Computed values

CH3CHO/W(110) adsorption system by r2SCAN+rVV10//rev-vdW-DF2 (remark: the same calculation in rev-vdW-DF2 missed its lab check on binding energies) -> harmonic free energy of adsorption at 10 Pa (200 °C) -1.24 eV, harmonic free energy of adsorption at 10 Pa (300 °C) -0.97 eV, harmonic free energy of adsorption at 10 Pa (400 °C) -0.70 eV
one Ag atom filling a single Si vacancy 3.0 Å beneath the Co/Si-terminated (100) facet of CoSi by r2SCAN+rVV10 on rescaled rev-vdW-DF2 geometries (remark: the same calculation in rev-vdW-DF2 missed its lab check on pure metals; the slab may have a lower magnetic state; the clean slab may be magnetic) -> substitution energy (Ag taken from solid Ag, Si returned to solid Si) 3.39 eV
TiN(001)/m-HfO2(010)/TiN(001) (+7.5 O/nm²), Ti atom (bonded to 1 F at 1.98 Å and 5 N at 1.99 to 2.13 Å; bonded to the added F; 0.4 Å into the electrode from the electrode's outer plane) at F on O's site (1.6 Å into the monoclinic HfO2(010) from the electrode's outer plane) in a stack by LAK ΔSCF on r2SCAN geometries (remark: atoms' shifts narrowly missed their lab check; one small model of the interface) -> core-level Ti 2p binding-energy shift (relative to the same atom without the defect) -0.27 eV
bare Ge(100), with buckled dimers (p(2×2)), C atom (in CH3; bonded to 3 H, and to Ge of the surface) of reacted GaMe3 (split into C2H6Ga (on Ge) and CH3 (on Ge)), coverage 0.78 per nm² by r2SCAN on r2SCAN+rVV10 geometries (remark: other products may be lower) -> Bader charge of C (ground state) -0.36 e, Bader charge of C (with the core hole, counting its charge) -1.23 e, adsorbate's gain of Bader electrons with the core hole (which overstates the charge transfer) 0.41
clean Ru(0001) surface, inhibitor layer of butyltrihydroxysilane (bound by Si(nBu)(OH)3 → SiC4H11O3* + ½ H2), in-plane cell area 1.57 nm² by r2SCAN+rVV10 (remark: this method missed its lab check on layers' densities and losses) -> reaction energy per added molecule (from 0 to 0.6 per nm²) -1.85 eV, reaction energy per added molecule (from 0.6 to 1.3 per nm²) -2.12 eV, reaction energy per added molecule (from 1.3 to 1.9 per nm²) -2.71 eV, reaction energy per added molecule (from 1.9 to 2.5 per nm²) -2.33 eV, reaction energy per added molecule (from 2.5 to 3.2 per nm²) -2.42 eV, reaction energy per added molecule (from 3.2 to 3.8 per nm²) -2.84 eV
one additional O atom incorporated in an amorphous W4N matrix, single-cell value, site of lowest energy, neighbors W (2.01 Å), W (2.02 Å), W (2.07 Å), W (2.10 Å) by DFT-r2SCAN (remark: a learned potential made the glass) -> Bader charge of O -1.23 e, rough partial volume of O 6.3 Å³, largest displacement of a host atom (one of W) 0.33 Å
W substituting for Al at the Σ3 (111)[1-10] symmetric tilt grain boundary in CsCl-type RhAl, substituting on the most open Al site, one solute atom per 0.61 nm² by DFT-r2SCAN (remark: not checked against measurements) -> segregation energy from a substitutional site in bulk RhAl (negative if bound) -0.53 eV
4H-SiC (P6_3mc), substitutional Y impurity at the Si site (YSi), 4H polytype, charge 0, spin 1/2, on the quasi-cubic site of Si, about Cs symmetry, nucleus: C with 4 Si at 1.91 to 1.95 Å and 1 Y at 2.91 Å, 3.2 Å from the atom with the most spin by r2SCAN on HSE06 geometries (remark: in a test radical the isotropic part was over 25% off the all-electron value) -> isotropic ¹³C hyperfine coupling a 3.34 MHz, axial ¹³C hyperfine coupling b (A∥ = a + 2b) 3.24 MHz
Co(CH2CCH2)(CO)2* dissociation into Co(CO)2* and CH2CCH2* on Co(0001) by rev-vdW-DF2 (remark: this method puts whole depositions too far uphill; the program warned about an electronic state) -> reaction energy (each species adsorbed separately) 0.21 eV
Mo growth on the Mo(110) surface by thermal ALD with HMoCp(CO)3/O2/H2 cycles, doses: 10 Pa for 2 s then 100 Pa for 10 s then 100 Pa for 10 s, with 5 s purges by a mean-field microkinetic model on r2SCAN+rVV10//rev-vdW-DF2 (worse than guessing on published processes) (remark: this model missed its lab check; the model has no sink for the precursor's carbon, so any that stays limits growth; saturation is unsure, as dense layers rebuild the surface; no growth of Mo, with solid MoO2 favoured; that may be false, as this functional puts deposition too far uphill) -> net Mo growth per cycle (100 °C) 0.00 atoms/nm², net Mo growth per cycle (200 °C) 0.00 atoms/nm²
H2 adsorbate on the Rh(211) slab with a pre-existing adlayer of 2.2 Cp rings/nm², slab cell with a surface area of 1.78 nm² by RPBE//rev-vdW-DF2 (remark: the same calculation in rev-vdW-DF2 missed its lab check on clean surfaces; the layer rearranges into a higher form than its reference, and a lower one may exist; it may split as it lands) -> adsorption energy (negative if bound) 0.00 eV
gas-phase reaction between WOCl4 and H2O yielding the addition product W(OH)2Cl4 by PW6B95-D3(BJ)//ωB97X-D3(BJ) (remark: not checked against measurements) -> activation enthalpy at 298 K (from separated reactants, singlet path) 85.1 kJ/mol
amorphous In-Ga-Zn oxide (In:Ga:Zn = 2:1:1), O atom (neighbours Ga at 1.85 Å (which has 3 O), Ga at 1.87 Å (4 O), In at 2.45 Å (5 O); 2.32 Å from the defect) at an O vacancy holding one H (charge 0; as H on metal; the missing O was bonded to 3 In and 1 Ga; nearest metals In at 1.8 Å, In at 2.4 Å, Ga at 2.5 Å, In at 3.5 Å and In at 3.6 Å) by HSE06 on r2SCAN geometries (remark: a learned potential made the glass; this form is never the stable one in HSE06) -> net s spin on the atom (in its PAW sphere) 0.004 electrons, net p spin on the atom (in its PAW sphere) 0.074 electrons
the gas-phase dissociative electron attachment e⁻ + GeH3Cl → GeH3 + Cl⁻ by B2GP-PLYP-D3(BJ)//ωB97X-D3(BJ) (remark: not checked against measurements) -> thermochemical threshold energy at 0 K 0.57 eV
NiCp2 adsorbed on bare RuAl(110), molecular adsorbate, areal density 1.00 nm⁻² by rev-vdW-DF2 (remark: the same calculation in r2SCAN+rVV10 missed its lab check; partly dissociated, with a bond stretched by over 18%) -> adsorption energy (negative if bound) -3.14 eV
gaseous InF3(PMe3), name: trifluoro(trimethylphosphine)indium by ωB97M-V//ωB97X-D3(BJ) -> change in the cation's energy on relaxing from the neutral's geometry (the cation is in loosely held pieces) -1.63 eV